DFT results

the aqueous conversion of [TiCl(OH)2(H2O)3] (octahedral, doublet) to [TiCl(OH)2(H2O)2] (trigonal bipyramidal, doublet) (balanced by liquid water) was studied in ωB97M-V/SMD//B3LYP-D4 with no outer waters (remark: not checked against measurements), where its Gibbs energy change under standard-state conditions at 25 °C equals 0.5 kJ/mol.
the aqueous conversion of [Ir(C2H7NO)(H2O)4]³⁺ (octahedral, singlet, ligand bound by 1 alcohol OH and 1 amine N, protonated at coordinated alcohol O) to [Ir(C2H7NO)(H2O)5]³⁺ (octahedral, singlet, ligand bound by 1 amine N, protonated at alcohol O) (balanced by liquid water; ligand, in any protonation state: ethanolamine) was studied in LC-ωPBE-D3(BJ)/SMD//B3LYP-D4 with no outer waters (remark: not checked against measurements), where its Gibbs energy change under standard-state conditions at 25 °C equals 20.0 kJ/mol.